First-principles data

ScAg2In (Fm-3m) by r2SCAN, with independent particles => film k at 193 nm 1.64, refractive index n of the film at 193 nm 1.08, thickness for OD 3 at 193 nm 69 nm
ZnRh2O4 (Fd-3m) by r2SCAN with the gap of HSE06, with independent particles => film k at 193 nm 0.37, refractive index n of the film at 193 nm 2.98
Hg₃As₄O₈ (P2₁/c, #14) by r2SCAN+rVV10 with the gap of HSE06, with independent particles => film k at 193 nm 1.10, refractive index n of the film at 193 nm 2.19
olivine-type Mn₂SiS₄ by r2SCAN with the gap of HSE06, with independent particles => film k at 193 nm 1.30, refractive index n of the film at 193 nm 2.69
Ba₂La₂HfTi₃O₁₀N₂ (P1, #1) by r2SCAN with the gap of HSE06, with independent particles => film k at 193 nm 1.05, refractive index n of the film at 193 nm 2.37
BaOs₂Si₂ (Fddd, #70) by r2SCAN, with independent particles => film k at 193 nm 1.91, refractive index n of the film at 193 nm 2.09, thickness for OD 3 at 193 nm 55 nm
Y₂Ir₃Ge₅ (P4/mnc, #128) by r2SCAN, with independent particles => film k at 193 nm 2.38, refractive index n of the film at 193 nm 2.02, thickness for OD 3 at 193 nm 44 nm
gamma-CuI (F-43m) by r2SCAN with the gap of HSE06, with independent particles => film k at 193 nm 1.06, refractive index n of the film at 193 nm 2.15
cubic NiP₂ (Pa3̄, #205) by r2SCAN, with independent particles => film k at 193 nm 2.08, refractive index n of the film at 193 nm 1.29, thickness for OD 3 at 193 nm 53 nm
Pb2ScSbO6 (R3) by r2SCAN with the gap of HSE06, with independent particles => film k at 193 nm 1.38, refractive index n of the film at 193 nm 2.87
ThAu₂Sn (Fm3̄m, #225) by r2SCAN, with independent particles => film k at 193 nm 1.79, refractive index n of the film at 193 nm 1.53, thickness for OD 3 at 193 nm 61 nm
LiBa₄Ge₂ON₅ (P1, #1) by r2SCAN with the gap of HSE06, with independent particles => film k at 193 nm 1.13, refractive index n of the film at 193 nm 2.20